First-principles data

PBEsol against the same mixture run on tetragonal RbCrF₃ perovskite (I4/mcm, no. 140), compare: mixture finished: energy in PBEsol above the mixture of its competing phases = 136 meV per atom
PBEsol against the same mixture run on Li₂BiFe₃O₈ (P4₃32, no. 212), compare: mixture finished: energy in PBEsol above the mixture of its competing phases = -38 meV per atom